HfW$_2$TiO$_8$ [Imm2, No. 44], (010) slab, 10.2 Å film by hybrid DFT (HSE06) -> vacuum work function 3.95 eV
ScMo2Al4 [I4/mmm], (101) surface, 8.2 Å film by DFT (r2SCAN) -> vacuum work function 4.60 eV